With ωB97M-V/SMD//B3LYP-D4, we obtain for the aqueous cleavage of the Si-O bond of Si(NH2)3-OSiH3 (a cluster model of silicon oxynitride) by water (3 further explicit waters, in pure water, associative path) (remark: this method missed its lab check) a Gibbs energy of the reactant complex relative to the separated reactants (25 °C) of 12.6 kJ/mol, a Gibbs energy of the first transition state relative to the separated reactants (Si-O forms and H transfer, 25 °C) of 72.2 kJ/mol, a Gibbs energy of the first intermediate relative to the separated reactants (adduct, 25 °C) of 71.4 kJ/mol, a Gibbs energy of the second intermediate relative to the separated reactants (adduct, 25 °C) of -9.3 kJ/mol, a Gibbs energy of the third transition state relative to the separated reactants (H transfer, 25 °C) of 16.4 kJ/mol and a Gibbs energy of the third intermediate relative to the separated reactants (adduct, 25 °C) of -3.2 kJ/mol. With ωB97M-V/C-PCM//B3LYP-D4, we obtain for the aqueous cleavage of the Al-O bond of Al(OH)2(H2O)-OAl(OH)2(H2O) (a cluster model of Al2O3) by HO2⁻ (keeping its O-O bond) (3 further explicit waters, etchant at 1 mol/L, a path on which the metal first binds the new group) (remark: this method missed its lab check; includes the metal's uptake of water; the metal may hold too few waters; forms with a further bridge, which can be much lower, were left out) a Gibbs energy of the reactant complex relative to the separated reactants (25 °C) of -75.0 kJ/mol, a Gibbs energy of the first intermediate relative to the separated reactants (with the bond whole and a new group other than water on the metal, 25 °C) of -43.7 kJ/mol, a Gibbs energy of the second intermediate relative to the separated reactants (with the bond whole and a new group other than water on the metal, 25 °C) of -65.6 kJ/mol, a Gibbs energy of the third transition state relative to the separated reactants (3 H transfers, 25 °C) of -36.6 kJ/mol, a Gibbs energy of the third intermediate relative to the separated reactants (with the bond whole and a new group other than water on the metal, 25 °C) of -83.9 kJ/mol and a Gibbs energy of the fourth transition state relative to the separated reactants (Al-O breaks, 25 °C) of -28.9 kJ/mol. With LC-ωPBE-D3(BJ)/SMD//B3LYP-D4, we obtain for aqueous acid attack by H3O⁺ on cluster-modeled InP (In(OH)2(H2O)-PH2) with hydrolytic In-P bond rupture (3 further explicit waters, etchant at 1 mol/L, hydrolysis) (remark: this method missed its lab check; includes the metal's uptake of water; the metal may hold too few waters) a Gibbs energy of the reactant complex relative to the separated reactants (25 °C) of -29.5 kJ/mol, a Gibbs energy of the first transition state relative to the separated reactants (H transfer, 25 °C) of 49.0 kJ/mol, a Gibbs energy of the intermediate relative to the separated reactants (with the bond whole and no new group other than water on the metal, 25 °C) of -8.9 kJ/mol, a Gibbs energy of the second transition state relative to the separated reactants (In-P breaks, 25 °C) of 9.2 kJ/mol and a Gibbs energy of the product complex relative to the separated reactants (25 °C) of 1.4 kJ/mol. With PBE0-D3(BJ)/SMD//B3LYP-D4, we obtain for the aqueous cleavage of the Si-N bond of Si(OH)3-NHSiH3 (a cluster model of silicon nitride) by HF (3 further explicit waters, etchant at 1 mol/L, associative path) (remark: this method missed its lab check) a Gibbs energy of the reactant complex relative to the separated reactants (25 °C) of 13.9 kJ/mol, a Gibbs energy of the first transition state relative to the separated reactants (Si-F forms, 25 °C) of 49.4 kJ/mol, a Gibbs energy of the intermediate relative to the separated reactants (adduct, 25 °C) of -7.9 kJ/mol, a Gibbs energy of the second transition state relative to the separated reactants (Si-N breaks, 25 °C) of 3.5 kJ/mol and a Gibbs energy of the product complex relative to the separated reactants (25 °C) of -39.9 kJ/mol. Calculations on aqueous-phase Si–H bond scission by H2O with NH3 assistance in the Si model cluster SiH(SiH3)2-H (3 further explicit waters, etchant at 1 mol/L, associative path) with PBE0-D3(BJ)/SMD//B3LYP-D4 (remark: this method missed its lab check) yield a Gibbs energy of the reactant complex relative to the separated reactants (25 °C) of 26.8 kJ/mol, a Gibbs energy of the first transition state relative to the separated reactants (Si-O forms and H transfer, 25 °C) of 74.9 kJ/mol, a Gibbs energy of the intermediate relative to the separated reactants (adduct, 25 °C) of 69.7 kJ/mol, a Gibbs energy of the second transition state relative to the separated reactants (Si-H breaks and H transfer, 25 °C) of 83.7 kJ/mol and a Gibbs energy of the product complex relative to the separated reactants (25 °C) of -23.2 kJ/mol. With r2SCAN-D4/SMD//B3LYP-D4, we obtain for Si–N bond cleavage in Si(CH3)2(NH2)-NHSiH3 (a cluster model of SiCN) by F⁻ in aqueous solution (3 further explicit waters, etchant at 1 mol/L, associative path) (remark: this method missed its lab check) a Gibbs energy of the reactant complex relative to the separated reactants (25 °C) of 17.5 kJ/mol, a Gibbs energy of the first transition state relative to the separated reactants (Si-F forms, 25 °C) of 82.3 kJ/mol, a Gibbs energy of the intermediate relative to the separated reactants (adduct, 25 °C) of 73.7 kJ/mol, a Gibbs energy of the second transition state relative to the separated reactants (Si-N breaks and H transfer, 25 °C) of 84.2 kJ/mol and a Gibbs energy of the product complex relative to the separated reactants (25 °C) of 45.9 kJ/mol. Calculations on Y–O bond cleavage in the yttrium silicate cluster model Y(OH)2(H2O)–OSi(OH)3 by aqueous H2O2 with the reagent's O–O bond left intact (3 further explicit waters, etchant at 1 mol/L, a path on which the metal first binds the new group) with r2SCAN-D4/SMD//B3LYP-D4 (remark: this method missed its lab check; includes the metal's uptake of water; the metal may hold too few waters; forms with a further bridge, which can be much lower, were left out) yield a Gibbs energy of the reactant complex relative to the separated reactants (25 °C) of -57.1 kJ/mol, a Gibbs energy of the first transition state relative to the separated reactants (Y-O forms, 25 °C) of -38.0 kJ/mol, a Gibbs energy of the first intermediate relative to the separated reactants (with the bond whole and a new group other than water on the metal, 25 °C) of -51.9 kJ/mol, a Gibbs energy of the second transition state relative to the separated reactants (2 H transfers, 25 °C) of -45.8 kJ/mol, a Gibbs energy of the second intermediate relative to the separated reactants (with the bond whole and a new group other than water on the metal, 25 °C) of -69.0 kJ/mol and a Gibbs energy of the third transition state relative to the separated reactants (2 H transfers, 25 °C) of -58.2 kJ/mol. Calculations on the SiON wet-etch step in which HF and H3O⁺ jointly cleave the Si-O bond of the model cluster Si(OSiH3)2(NH2)-OSiH3 in water (3 further explicit waters, etchant at 1 mol/L, its parts already together, associative path) with ωB97M-V/C-PCM//B3LYP-D4 (remark: this method missed its lab check) yield a Gibbs energy of the reactant complex relative to the separated reactants (25 °C) of -13.1 kJ/mol, a Gibbs energy of the first transition state relative to the separated reactants (Si-F forms and 2 H transfers, 25 °C) of -0.6 kJ/mol, a Gibbs energy of the first intermediate relative to the separated reactants (adduct, 25 °C) of -35.8 kJ/mol, a Gibbs energy of the second transition state relative to the separated reactants (Si-O forms, 25 °C) of -0.8 kJ/mol, a Gibbs energy of the second intermediate relative to the separated reactants (adduct, 25 °C) of -12.5 kJ/mol and a Gibbs energy of the third intermediate relative to the separated reactants (adduct, 25 °C) of -31.2 kJ/mol. Calculations on the solution-phase oxidation by HO2⁻ of the Ge–Si linkage in Ge(GeH3)2(OH)–SiH3 (a cluster mimicking SiGe, with water as solvent) (3 further explicit waters, etchant at 1 mol/L, multistep oxidation) with ωB97M-V/SMD//B3LYP-D4 (remark: this method missed its lab check) yield a Gibbs energy of the reactant complex relative to the separated reactants (25 °C) of 11.1 kJ/mol, a Gibbs energy of the first transition state relative to the separated reactants (Si-O forms, 25 °C) of 28.2 kJ/mol, a Gibbs energy of the first intermediate relative to the separated reactants (with the bond whole, 25 °C) of 7.7 kJ/mol, a Gibbs energy of the second intermediate relative to the separated reactants (with the bond broken and nothing in its place, 25 °C) of -6.7 kJ/mol, a Gibbs energy of the third transition state relative to the separated reactants (Ge-O forms and O-O breaks, 25 °C) of 23.4 kJ/mol and a Gibbs energy of the product complex relative to the separated reactants (25 °C) of -444.0 kJ/mol. Calculations on the reaction of the HF2⁻ anion with GeHF2–SiH3 (model compound for SiGe) that cleaves the Ge–Si linkage in water (3 further explicit waters, etchant at 1 mol/L, associative path) with PBE0-D3(BJ)/SMD//B3LYP-D4 (remark: this method missed its lab check) yield a Gibbs energy of the reactant complex relative to the separated reactants (25 °C) of 27.6 kJ/mol, a Gibbs energy of the first intermediate relative to the separated reactants (adduct, 25 °C) of 13.4 kJ/mol, a Gibbs energy of the second transition state relative to the separated reactants (Ge-F forms and 2 H transfers, 25 °C) of 81.2 kJ/mol, a Gibbs energy of the second intermediate relative to the separated reactants (adduct, 25 °C) of 61.9 kJ/mol, a Gibbs energy of the third transition state relative to the separated reactants (Ge-Si breaks and H transfer, 25 °C) of 150.4 kJ/mol and a Gibbs energy of the product complex relative to the separated reactants (25 °C) of -4.5 kJ/mol. With ωB97M-V/C-PCM//B3LYP-D4, we obtain for Si–Si bond rupture in aqueous medium with F⁻ as the etching species (silicon represented by the cluster Si(OH)F2–SiH3) (3 further explicit waters, etchant at 1 mol/L, associative path) (remark: this method missed its lab check) a Gibbs energy of the reactant complex relative to the separated reactants (25 °C) of 10.1 kJ/mol, a Gibbs energy of the first intermediate relative to the separated reactants (adduct, 25 °C) of -14.1 kJ/mol, a Gibbs energy of the second transition state relative to the separated reactants (Si-Si breaks, 25 °C) of 52.4 kJ/mol, a Gibbs energy of the second intermediate relative to the separated reactants (with the bond broken and a new group on the center, 25 °C) of 35.5 kJ/mol, a Gibbs energy of the third transition state relative to the separated reactants (2 H transfers, 25 °C) of 35.8 kJ/mol and a Gibbs energy of the product complex relative to the separated reactants (25 °C) of -128.8 kJ/mol. With ωB97M-V/SMD//B3LYP-D4, we obtain for the reaction of Si(OH)3-OH with HF in water that breaks the Si-O bond (2 further explicit waters, etchant at 1 mol/L, associative path) (remark: this method missed its lab check) a Gibbs energy of the reactant complex relative to the separated reactants (25 °C) of 23.4 kJ/mol, a Gibbs energy of the first transition state relative to the separated reactants (Si-F forms and 2 H transfers, 25 °C) of 65.5 kJ/mol, a Gibbs energy of the first intermediate relative to the separated reactants (adduct, 25 °C) of 53.7 kJ/mol, a Gibbs energy of the second intermediate relative to the separated reactants (adduct, 25 °C) of 22.2 kJ/mol, a Gibbs energy of the third transition state relative to the separated reactants (Si-O breaks, 25 °C) of 23.3 kJ/mol and a Gibbs energy of the product complex relative to the separated reactants (25 °C) of -3.3 kJ/mol.